DFT results

[a mean-field microkinetic model on r2SCAN+rVV10//rev-vdW-DF2 (worse than guessing on published processes)] Pt(PF3)4/SiH4 thermal ALD process for PtSi on Si-terminated PtSi(011) (b < a < c), doses: 10 Pa for 2 s then 100 Pa for 10 s, with 5 s purges (remark: this model missed its lab check; growth from the precursor alone may be false; its growth probably isn't truly self-limited; saturation is unsure, as dense layers rebuild the surface; unlimited, CVD-like growth from an endless supply of gas): net growth per cycle (GPC) of Pt at 300 °C = 0.23 atoms/nm², net growth per cycle (GPC) of Si at 300 °C = 0.23 atoms/nm², net growth per cycle (GPC) of Pt at 400 °C = 5.1 atoms/nm², net growth per cycle (GPC) of Si at 400 °C = 5.1 atoms/nm²